DFT results

According to optPBE-vdW, Nb₄C₂SeSTe₂ (Cm, No. 8) (+1.5% (100) biaxial strain) has a density of electronic states g(E) within roughly 0.2 eV on either side of the Fermi level of 0.196 states/eV per atom.

At the r²SCAN level, PbNb₂C (P6₃/mmc, No. 194) (at the lattice parameters of Nb₂GaC) shows a density of electronic states g(E) within roughly 0.2 eV on either side of the Fermi level of 0.386 states/eV per atom.

According to HSE, ScRh2Cu (P4/mmm) has a density of electronic states g(E) within roughly 0.2 eV on either side of the Fermi level of 0.754 states/eV per atom, a mean Fermi speed of 3.796 10⁵ m/s, a Hill shear modulus of 58.42 GPa, a Young's modulus E in the Hill approximation of 157.1 GPa, an elastic constant C11 of 220.3 GPa and an elastic constant C12 of 131.3 GPa.

At the HISS level, Sr₂N₂Cl (C2/c, No. 15) (-1% (001) biaxial strain) shows a density of electronic states g(E) within roughly 0.2 eV on either side of the Fermi level of 0.117 states/eV per atom, a strain energy of 1.038 meV per atom and a mean in-plane normal stress in the tension-positive convention of -0.960 GPa.

At the rVV10 level, InV₂N (R3̄m, No. 166) shows a density of electronic states g(E) within roughly 0.2 eV on either side of the Fermi level of 1.008 states/eV per atom and a mean Fermi speed of 2.822 10⁵ m/s.

According to mBEEF, Sn₂Ca₂SiP (P4mm, No. 99) (at the lattice parameters of Ca₂Sn₂AsP) has a density of electronic states g(E) within roughly 0.2 eV on either side of the Fermi level of 0.361 states/eV per atom.

At the r2SCAN+D3(BJ) level, La4AsPI4 (C2/m) (on the lattice of La4AsPBr4) shows a density of electronic states g(E) within roughly 0.2 eV on either side of the Fermi level of 0.336 states/eV per atom.

According to HSE, AlB2-type ZrB2 (P6/mmm) (+3% shear strain between [0001] and [1-100]) has a density of electronic states g(E) within roughly 0.2 eV on either side of the Fermi level of 0.083 states/eV per atom, a strain energy of 7.885 meV per atom and a shear component of the stress tensor of 8.278 GPa.

According to r²SCAN, WHfC (P31m, No. 157) has a density of electronic states g(E) within roughly 0.2 eV on either side of the Fermi level of 0.413 states/eV per atom.

At the WC level, ZnTi₅ (P4/mmm, No. 123) shows a density of electronic states g(E) within roughly 0.2 eV on either side of the Fermi level of 1.463 states/eV per atom.

According to HSE, BiAg₃Se₄ (C2/m, No. 12) has a density of electronic states g(E) within roughly 0.2 eV on either side of the Fermi level of 0.272 states/eV per atom.

According to r²SCAN, RhAg (Pm-3m) has a density of electronic states g(E) within roughly 0.2 eV on either side of the Fermi level of 0.907 states/eV per atom, a mean Fermi speed of 4.144 10⁵ m/s, a DOS spin polarization near E_F of -78.38 % and a largest on-site spin moment of 1.078 Bohr magnetons.

At the LDA level, Mn₂NbZr (P4/mmm, No. 123) shows a density of electronic states g(E) within roughly 0.2 eV on either side of the Fermi level of 0.931 states/eV per atom, a mean Fermi speed of 3.291 10⁵ m/s and a largest on-site spin moment of 0.001 Bohr magnetons.

At the MS-B86bl level, Mn₂V (C2/m, No. 12) (remark: doubtful) shows a density of electronic states g(E) within roughly 0.2 eV on either side of the Fermi level of 0.668 states/eV per atom, a DOS spin polarization near E_F of -24.57 % and a largest on-site spin moment of 3.318 Bohr magnetons.

According to HSE, RhZn (Pm-3m) (on the lattice of RhAl) has a density of electronic states g(E) within roughly 0.2 eV on either side of the Fermi level of 0.345 states/eV per atom and a mean Fermi speed of 9.713 10⁵ m/s.

At the optB86b-vdW+U+SOC level, Lu₂B (Fm3̄m, No. 225) shows a density of electronic states g(E) within roughly 0.2 eV on either side of the Fermi level of 0.782 states/eV per atom.

At the HSE level, GaB₃N₃As (R3m, No. 160) shows a density of electronic states g(E) within roughly 0.2 eV on either side of the Fermi level of 0.034 states/eV per atom.

According to WC, Ga₂Pd₂YBa (P3̄m1, No. 164) has a density of electronic states g(E) within roughly 0.2 eV on either side of the Fermi level of 0.740 states/eV per atom.

According to HSE06+D3(BJ), 2H-tantalum disulfide (P6₃/mmc, No. 194) (+1.5% (0001) biaxial strain) has a density of electronic states g(E) within roughly 0.2 eV on either side of the Fermi level of 0.635 states/eV per atom, a strain energy of 7.288 meV per atom and a mean in-plane normal stress in the tension-positive convention of 4.321 GPa.

At the HSE level, Ag₅Ti (P4/mmm, No. 123) (remark: doubtful: a missing or small moment may come from starting with too little spin, or none) shows a density of electronic states g(E) within roughly 0.2 eV on either side of the Fermi level of 0.503 states/eV per atom.

According to GFN1-xTB (tight binding), MoTiNbS₆ (P3m1, No. 156) (remark: doubtful: it relaxed to a cell whose proportions differ from the given one's by over 8%) has a density of electronic states g(E) within roughly 0.2 eV on either side of the Fermi level of 0.848 states/eV per atom.

According to GGA-PBEsol, GaAl₃As₂Bi₂ (P3m1, No. 156) (at the lattice parameters of GaAl₃As₂Sb₂) has a density of electronic states g(E) within roughly 0.2 eV on either side of the Fermi level of 0.069 states/eV per atom.

According to HSE, Cu3Ti (Fm-3m) has a density of electronic states g(E) within roughly 0.2 eV on either side of the Fermi level of 0.651 states/eV per atom, a mean Fermi speed of 3.980 10⁵ m/s, a Hill shear modulus of 36.33 GPa, a Young's modulus E in the Hill approximation of 100.3 GPa and a ν_VRH of 0.381.

According to r²SCAN, IrFeSrP₂ (I4̄m2, No. 119) has a density of electronic states g(E) within roughly 0.2 eV on either side of the Fermi level of 0.373 states/eV per atom.

At the r2SCAN+SOC level, tetragonal SRO (I4/mcm, No. 140) (+2% [001] uniaxial strain) shows a density of electronic states g(E) within roughly 0.2 eV on either side of the Fermi level of 0.259 states/eV per atom, a largest on-site spin moment of 1.440 Bohr magnetons and a magnitude of the largest atomic orbital magnetic moment of 0.033 Bohr magnetons. In experiments on unstrained SrRuO3 (perovskite, Pnma), the ordered moment is 1.4 μB (for Ru, neutron diffraction).

At the vdW-DF3-opt1 level, Sc₂GeTe (R3̄m, No. 166) shows a density of electronic states g(E) within roughly 0.2 eV on either side of the Fermi level of 0.183 states/eV per atom and a mean Fermi speed of 5.826 10⁵ m/s.

At the BEEF-vdW level, In₄BiNi (P4/mmm, No. 123) shows a density of electronic states g(E) within roughly 0.2 eV on either side of the Fermi level of 0.456 states/eV per atom, a Hill shear modulus of 12.26 GPa, a Young's modulus E in the Hill approximation of 33.49 GPa, an elastic constant C11 of 62.22 GPa, an elastic constant C12 of 26.82 GPa and an elastic constant C13 of 30.49 GPa.

At the BEEF-vdW level, Zn₂AgAu₂Ca (P3̄m1, No. 164) shows a density of electronic states g(E) within roughly 0.2 eV on either side of the Fermi level of 0.385 states/eV per atom.

At the HISS+SOC level, CuPd₂Ti (I4/mmm, No. 139) (at the lattice parameters of HfPd₂Cu) shows a density of electronic states g(E) within roughly 0.2 eV on either side of the Fermi level of 0.420 states/eV per atom and a mean Fermi speed of 4.822 10⁵ m/s.

According to HSE, Ga₂Ni₃Ba (P6/mmm, No. 191) has a density of electronic states g(E) within roughly 0.2 eV on either side of the Fermi level of 0.369 states/eV per atom, a Hill shear modulus of 38.39 GPa, a Young's modulus E in the Hill approximation of 101.2 GPa, an elastic constant C11 of 126.8 GPa, an elastic constant C12 of 57.22 GPa and an elastic constant C13 of 80.86 GPa.

According to SCAN, WAs₂ (tungsten diarsenide) (C2/m, No. 12) (+1% equibiaxial strain in (001), other strain components zero) has a density of electronic states g(E) within roughly 0.2 eV on either side of the Fermi level of 0.366 states/eV per atom.

At the WC level, Sn₃Pd₂ (P3̄m1, No. 164) (at the lattice parameters of Pd₂Ga₃) shows a density of electronic states g(E) within roughly 0.2 eV on either side of the Fermi level of 0.376 states/eV per atom.